Simulation summary

r2SCAN+rVV10 predicts that Cd3HgTe4 (space group P-43m, no. 215) has a decomposition energy for loss of solid cadmium of 1.02 eV per Cd atom.